Al₃InP₂Sb₂ (#8) / DFT-HSE06 / crystal density: 4.037 g/cm3 / average distance from each atom to its closest neighbor: 2.476 Å / unit-cell parameter a: 13.90 Å / unit cell dimension b: 4.160 Å / c lattice constant: 7.247 Å / lattice angle β of the conventional cell: 100.3 degrees